When InTe (space group Fm-3m) is calculated with AM05 (remark: the same as without the splitting, since it is a metal in AM05), the highest Γ phonon frequency (with NAC) is 86.9 cm⁻¹.
We ran HSEsol on orthorhombic terbium manganite and found that its highest Γ phonon frequency (with NAC) is 755 cm⁻¹.